{"formula": "titanium aluminide", "sg": "P-6m2", "case": "+2% biaxial strain in the (0001) plane", "xc": "PET-OMat-S (machine-learned potential)", "lowest ω_opt(Γ) (< 0 if imaginary) [1/cm]": 176.4}
{"formula": "Ba2FeNbO6", "sg": "P4/mmm", "case": "+2.4% shear strain between [100] and [001]", "xc": "PBE", "near-Fermi-level density of states (DOS, window half-width ≈ 0.2 eV) [states/eV per atom]": 0.248, "spin polarization P close to the Fermi level [%]": -49.56, "maximum local spin moment [μ_B]": 3.536, "ΔE vs. the undeformed cell [meV/atom]": 2.098, "shearing stress [GPa]": 2.047}